First-principles data

Q: What does rev-vdW-DF2 give for (CH3)3CNH2* dissociation to (CH3)3CNH* + H* on F/Mo(110) with 10.7 F atoms/nm² (1.12 nm² cell) (remark: the layer has a lower arrangement that the search missed; the layer rearranges into a higher form than its reference, and a lower one may exist)?
A: The d(N–H) at the transition state for the bond being cleaved is 1.45 Å, the imaginary frequency of the transition state (magnitude, rigid slab) is 1233 cm-1, the q_ads(TS), net Bader charge is -0.13 e and the ΔE_ZPE‡ for the forward reaction is -0.18 eV.

Task: estimate the r2SCAN-D4/SMD//B3LYP-D4 with 12 explicit outer waters result for [Ru(C3H4N2)(H2O)5]²⁺ + C3H4N2 ⇌ [Ru(C3H4N2)2(H2O)4]²⁺ + H2O in water (ligand, in any protonation state: imidazole) (remark: the same calculation in ωB97M-V/SMD missed its lab check; the method's mean absolute error on like measurements is 2.9 log units).
Answer: log10 K_assoc at T = 25 °C 10.6

Q: What does rev-vdW-DF2 give for SiH3CH3/NbSi2(10-12) (Si-terminated, Si precoverage 13.7 nm⁻²) (1.53 nm² cell) (remark: the layer has a lower arrangement that the search missed)?
A: The r(C–H) within the adsorbate is 1.10 Å, the r(C–Si) within the adsorbate is 1.88 Å and the longest Si-H bond length in the adsorbate is 1.50 Å.

Q: What does ωB97M-V/SMD//B3LYP-D4 with no outer waters give for the aqueous [RuO2(H2PO4)(OH)(H2O)] complex (trigonal bipyramidal, singlet, ligand bound by 1 phosphoryl O, protonated at phosphoryl O ×2; ligand, in any protonation state: phosphate) (remark: a closed shell was kept, though an open one is lower)?
A: The E_HOMO is -10.312 eV, the LUMO energy (may be a diffuse state) is -2.203 eV, the continuum solvation free energy ΔG_solv is -125.2 kJ mol⁻¹ and the net dipole moment is 5.51 D.

Q: What does PBEsol ΔSCF on r2SCAN+rVV10 geometries give for a C atom (bonded to H and 2 C; C-C 1.38 to 1.39 Å; one of 2 alike) of intact adsorbed pyridine on bare AlN(10-10) (coverage 1.08 per nm²) (remark: not checked against measurements; less sure, as electrons probably drifted into a level that the hole pulls down)?
A: The core-level C 1s binding-energy shift (relative to C bonded to H and 2 C in gaseous pyridine, the lower in binding energy of 2 such) is 0.12 eV.

Task: estimate the r2SCAN on HSE06 geometries result for the Mg–Mg complex (Mg_Ga–Mg_Ga) in monoclinic gallium(III) oxide (charge 0, spin 1, on the Ga site with 4 O at a mean 1.84 Å and the Ga site with 6 O at a mean 2.00 Å, about C1 symmetry, nucleus: O with 3 Ga at 1.87 to 2.02 Å, 3.96 Å from the atom with the most spin) (remark: in a test radical the isotropic part was over 25% off the all-electron value).
Answer: ¹⁷O isotropic hyperfine coupling constant -30.4 MHz and axial component of the ¹⁷O hyperfine tensor, (A∥ − A_iso)/2 -22.0 MHz

Q: What does r²SCAN give for an O interstitial near where Al2O3 meets the (0001) face of GaN (5.9 Å into the GaN from interface 1, the Ga face, (0001), of GaN against Al2O3, bonded to 4 Ga at charge +2, bonded to 3 Ga + 1 N at charge 0) (remark: one site in one model; includes a wider rearrangement of the stack; the defect moves or rebonds away from this site; the same calculation in HSE06 missed its lab check)?
A: The thermodynamic charge-state transition energy (+2/+1) from the valence band top of GaN is 1.00 eV and the thermodynamic charge-state transition energy (+1/0) from the valence band top of GaN is 1.07 eV.

Q: What does LC-ωPBE-D3(BJ)/SMD//B3LYP-D4 give for the aqueous oxidation of the Cd-S bond of Cd(OH)(H2O)2-SH (a cluster model of CdS) by H2O2 (3 further explicit waters, etchant at 1 mol/L, multistep oxidation) (remark: this method missed its lab check; the change with temperature is unreliable; the metal has fewer neighbors than in many solids, so may react far more easily than its film; the metal may hold too few waters; ωB97M-V's barriers on metals are below measured ones)?
A: The log10 of the per-bond transition state theory rate in s⁻¹ at 80 °C in 1 M etchant is -11.1.